crystal; symmetry; system; functional; remark; result
Cu (copper); Fm-3m, #225; isolated [100] nanowire with a diameter of 1.35 nm, made, 45 atoms in one repeat length; r2SCAN; this method missed its lab check on elements' work functions; work function Φ 4.35 eV
NiSi (nickel monosilicide); Pnma, #62; isolated [010] nanowire with a diameter of 0.6 nm, made, 8-atom Ni4Si4 repeat unit; RPBE on rescaled r2SCAN geometries; this method missed its lab check on elements' work functions; work function Φ 4.41 eV
Mo; Im-3m; free-standing 0.6 nm diameter [111] nanowire, 5 atoms per repeat; RPBE on rescaled r2SCAN geometries; this method missed its lab check on elements' work functions; work function Φ 3.98 eV
initially bare Al(100), after adsorbing 6.3 Cl per nm²; -; 1.27 nm² cell; RPBE//r2SCAN+rVV10; "a rebuilt layer, which a real surface needn't reach; r2SCAN+rVV10 missed its lab check on level shifts"; "WF 5.29 eV; work-function difference, modified minus unmodified surface 1.05 eV"
adlayer of acac on Al-terminated RuAl(100); -; 1.07 nm² cell, acac: acetylacetonate; rev-vdW-DF2; a forced packing, past saturation; "Φ(θ = 5.6 nm⁻²) 4.39 eV; q_Bader per adsorbate (average, 5.6 nm⁻²) -1.00 e"
adlayer of SiH3 on the Si termination of CoSi2(111); -; surface cell area 1.12 nm²; rev-vdW-DF2; -; "Φ(θ = 3.6 nm⁻²) 4.90 eV; q_Bader per adsorbate (average, 3.6 nm⁻²) -0.05 e; Φ(θ = 4.5 nm⁻²) 4.70 eV; q_Bader per adsorbate (average, 4.5 nm⁻²) -0.07 e; Φ(θ = 5.4 nm⁻²) 4.61 eV; q_Bader per adsorbate (average, 5.4 nm⁻²) -0.09 e"
pristine Ru(0001); -; inhibitor layer of benzenethiol (bound by PhSH → C6H5* + S* + ½ H2), 1.57 nm² slab cell, inhibitor loading 0.6 molecules/nm²; r2SCAN+rVV10; "the first product reacted further; this form may be reached only by further steps"; electron work function 4.62 eV
W (wolfram); Im-3m, #229; isolated [100] nanowire with a diameter of 0.76 nm, made, 9 atoms in one repeat length; r2SCAN; this method missed its lab check on elements' work functions; work function Φ 4.25 eV